As measured, unstrained SiC (alpha, wurtzite, P63mc) has an electron mass of 0.6 m_e (300 K). When 21R-carborundum (R3m) (+3.6% (0001) biaxial strain) is calculated with DFT-PBE, the m_e* is 0.40 m0.

When Sc4GaN5 (R-3m) is calculated with DFT-PBEsol (remark: doubtful: the gap is so narrow that the bands may be inverted), the m_e* is 0.29 m0.